Task: estimate the revM11 result for C8O4Se2 (Pnnm).
Answer: theoretical VBM–CBM gap 7.17 eV